monoclinic InAl7N8 (#8), substitutional Ti on the In site, an ordered alloy by DD-RSH-CAM (remark: a further charge may be stable; this method missed its lab check) → maximum stable charge state, q_max 1 e, minimum stable charge state 0.00 e
α-Si3N4 (#159), substitutional Mg on the Si site, on the 6c site with 4 N neighbours at a mean 1.73 Å by DD-RSH-CAM (remark: a further charge may be stable) → maximum stable charge state, q_max 0.00 e, minimum stable charge state -2 e
β-Ga2O3, interstitial Ag by hybrid DFT (HSE06) (remark: a lower state may be missing; this method missed its lab check) → maximum stable charge state, q_max 3 e, minimum stable charge state 0.00 e
2H-MoS2 (P63/mmc), Sn on S's site by DD-RSH-CAM (remark: a charge may not be stable) → maximum stable charge state, q_max 1 e
zinc-blende CdS (F-43m), Sb on S's site by r2SCAN with HSE06 band edges (remark: a further charge may be stable; a charge may not be stable; this method missed its lab check) → maximum stable charge state, q_max 5 e
YAl3N4 (Cm), W on Y's site, an ordered alloy by r2SCAN with HSE06 band edges → maximum stable charge state, q_max 3 e, minimum stable charge state 0.00 e
alpha-quartz GeO2 (#152), substitutional Sb on the Ge site by r2SCAN with HSE06 band edges (remark: a further charge may be stable; this method missed its lab check) → maximum stable charge state, q_max 1 e, minimum stable charge state -1 e
diamond cubic Si (Fd-3m), Sb on Si's site by DD-RSH-CAM (remark: a further charge may be stable; this method missed its lab check) → maximum stable charge state, q_max 1 e, minimum stable charge state 0.00 e
ferroelectric LiTaO3 (#161), substitutional Gd on the Li site by r2SCAN with HSE06 band edges (remark: a further charge may be stable) → maximum stable charge state, q_max 2 e, minimum stable charge state 1 e
2H-AlN, substitutional Pd on the Al site by r2SCAN with HSE06 band edges → maximum stable charge state, q_max 2 e, minimum stable charge state -3 e
2H-MoTe2 (#194), substitutional Si on the Te site by hybrid DFT (HSE06) → maximum stable charge state, q_max 0.00 e
3C-SiC, substitutional Er on the C site by hybrid DFT (HSE06) (remark: a charge may not be stable; not checked against measurements) → maximum stable charge state, q_max 4 e
zinc-blende ZnSe (#216), substitutional P on the Zn site by hybrid DFT (HSE06) (remark: a charge may not be stable) → maximum stable charge state, q_max 3 e
c-BN, substitutional W on the B site by r2SCAN with HSE06 band edges (remark: a charge may not be stable) → maximum stable charge state, q_max 3 e, minimum stable charge state -1 e
cubic Dy2O3 (#206), substitutional Ta on the Dy site, on the 24d site with 6 O neighbours at a mean 2.28 Å by DD-RSH-CAM → maximum stable charge state, q_max 2 e, minimum stable charge state -1 e
wurtzite ZnO, substitutional Pb on the Zn site by DD-RSH-CAM (remark: a further charge may be stable) → maximum stable charge state, q_max 2 e, minimum stable charge state 0.00 e
rhombohedral AlF3, substitutional Si on the F site by r2SCAN with HSE06 band edges (remark: a further charge may be stable) → maximum stable charge state, q_max 3 e, minimum stable charge state -3 e
triclinic HfZrO4 (#2), substitutional Er on the Hf site, an ordered alloy by hybrid DFT (HSE06) (remark: not checked against measurements) → maximum stable charge state, q_max 1 e, minimum stable charge state -1 e
rhombohedral ZnInGaO4 (#160), interstitial Mg by hybrid DFT (HSE06) (remark: a further charge may be stable; a lower state may be missing; this method missed its lab check) → maximum stable charge state, q_max 2 e, minimum stable charge state 0.00 e
tungstenite (WS2) (#194), substitutional Zr on the W site by DD-RSH-CAM → maximum stable charge state, q_max 0.00 e, minimum stable charge state -2 e
ferroelectric orthorhombic ZrO2, substitutional Ge on the Zr site by DD-RSH-CAM (remark: the carriers may be the host's own; a charge may not be stable; a further charge may be stable) → maximum stable charge state, q_max 2 e
α-GeTe (R3m), interstitial N by DD-RSH-CAM (remark: a lower state may be missing; a further charge may be stable; this method missed its lab check) → maximum stable charge state, q_max 0.00 e
monoclinic As2Se3 (#12), substitutional Br on the Se site, on the 4i site with 3 As neighbours at a mean 2.62 Å by hybrid DFT (HSE06) (remark: this method missed its lab check) → maximum stable charge state, q_max 1 e, minimum stable charge state -1 e
c-BP, substitutional As on the B site by hybrid DFT (HSE06) (remark: a further charge may be stable) → maximum stable charge state, q_max 2 e, minimum stable charge state 0.00 e